DFT results

| compound | space group | case | theory | mean nearest-neighbour distance [angstrom] | height difference between the highest and lowest nuclei in the film [angstrom] | separation of the closest pair of atoms [angstrom] |
|---|---|---|---|---|---|---|
| (010) ordered MgSe0.25Te0.75 surface | Cm, #8 | 11.3 Å thick | DFT-PBE | 2.675 | 9.598 | 2.511 |